- W3Te2Se4, 2D slab: DFT-PBEsol (remark: doubtful: the cell and its end members may not have kept one structure) ΔE_mix vs. isostructural 2D WTe2 and 2D WSe2 8.645 meV per atom